Computed values

We ran DFT (LDA) on CuCo2Ge2 in Pmma and found that its DOS near EF (about ±0.4 eV) is 0.659 states/eV per atom and its maximum local spin moment is 0.004 Bohr magnetons. When Co2Ir2NiCu3 in P2 (periodic 1/1 multilayer) is calculated with DFT (LDA), the magnetic moment per atom is 0.49 μ_B/atom. When Hf3Zr3C2N2 in R-3 (periodic 2/2 multilayer) is calculated with DFT-PBEsol, the DOS near EF (about ±0.4 eV) is 0.571 states/eV per atom. We ran RPBE on WMoNi6 in P-6m2 and found that its ΔEf is -0.03 eV per atom. We ran DFT-r2SCAN on ZnGeAsP in P-4 (periodic 2/2 multilayer) and found that its hole effective mass (harmonic mean over directions) is 0.163 mₑ. When Nb6IrAu in P-4m2 (periodic 2/2 multilayer) is calculated with DFT (LDA), the calculated E_gap is 0.00 eV. We ran RPBE on Pt3Pb2TeS in R3m and found that its DOS near EF (about ±0.4 eV) is 0.296 states/eV per atom. We ran DFT-PBEsol on Mo4NiPtAg2 in Pmm2 (periodic 2/2 multilayer) (remark: doubtful: it includes the strain energy of another functional's geometry) and found that its ΔEf is 0.21 eV per atom. When a sheet of WSTe (180°-twisted bilayer with S in the hollow position) is calculated with HSE06@PBE, the calculated smallest valence-to-conduction band gap at the same k-point is 1.153 eV. We ran DFT-HSE06 on a sheet of WS2 and found that its IP is 6.06 eV. When ThSiTe in I4/mmm is calculated with SevenNet-0 (machine-learned potential), the mean atomic volume is 26.8 Å³ per atom. When SnMoNi6 in Pmm2 (periodic 1/1 multilayer) is calculated with PET-OMat-S (machine-learned potential), the ΔEf is -0.11 eV per atom. We ran DFT-r2SCAN on ordered W0.75Mo0.25 in P2/m and found that its ΔEf is 0.00 eV per atom. We ran DFT-HSE06 on a sheet of GeBi2SeTe3 (double layer, interlayer rotation 180°, Te at the Bi top site) (remark: doubtful: the step to a band edge, which was taken from another method's bands, may not hold here) and found that its vacuum work function is 4.37 eV. We ran PBE+D3(BJ) on a sheet of InS (indium monosulfide) and found that its calculated E_gap is 1.89 eV. We ran rev-vdW-DF2 on a sheet of WSe2 (tungsten diselenide) and found that its ΔEf is -0.48 eV per atom.